Ba2SO in Pmma, P2/m order with 50% unlike pairs by r²SCAN (remark: doubtful: a label or description may not fit the structure that was computed) → total-energy difference E − E(ordered Pnnm) -1.735 meV atom⁻¹